With r²SCAN, we obtain for the (10-11) facet of trigonal Hf2CN4 (P-3m1) (14.2 Å thick) a specific surface energy of 1.04 J m⁻².
With GGA-PBEsol, we obtain for the (100) facet of tetragonal erbium iron silicide ErFe2Si2 (I4/mmm) (5.8 Å thick) a specific surface energy of 2.41 J m⁻².
With DFT-LDA, we obtain for the (11-20) facet of trigonal SrLaIr2Ga2 intermetallic (P-3m1) (8.6 Å thick) (remark: doubtful: it includes the strain energy of another functional's geometry) a specific surface energy of 1.11 J m⁻².
With r2SCAN+SOC, we obtain for the (010) surface of KAu3Sn3 (Pmmn) (11.5 Å film) a specific surface energy of 0.57 J m⁻².
Calculations on the (100) facet of orthorhombic Hf2N2Se (Immm) (12.4 Å thick) with GGA-PBEsol yield a specific surface energy of 1.76 J m⁻².
With PET-OMAD-S (machine-learned potential), we obtain for the (10-10) facet of hexagonal Ca2VIr3 intermetallic (P63/mmc) (14.2 Å thick) a specific surface energy of 1.52 J m⁻².
With HISS+SOC, we obtain for the (101) facet of tetragonal Ta2Ru intermetallic (P4/mmm) (12.1 Å thick) (remark: doubtful: it includes the strain energy of another functional's geometry) a specific surface energy of 3.27 J m⁻².
With BLYP, we obtain for the (11-20) facet of rhombohedral niobium gold carbide Nb2AuC (R3m) (6.2 Å thick) (remark: doubtful: it includes the strain energy of another functional's geometry) a specific surface energy of 1.85 J m⁻².
With GGA-PBEsol, we obtain for the (110) facet of orthorhombic ordered PbSe0.5Te0.5 (Pmn21) (12.6 Å thick) a specific surface energy of 0.38 J m⁻².
With HISS, we obtain for the (100) facet of tetragonal Y3Pd2 intermetallic (P4/mbm) (3.8 Å thick) (remark: doubtful: it includes the strain energy of another functional's geometry) a specific surface energy of 1.24 J m⁻².
With HSE, we obtain for the (001) facet of monoclinic CsAuTeSe2 (C2/c) (14.5 Å thick) a specific surface energy of 0.06 J m⁻².
With GGA-PBEsol, we obtain for the (11-20) facet of hexagonal strontium palladium phosphide SrPdP (P63/mmc) (4.1 Å thick) a specific surface energy of 1.13 J m⁻².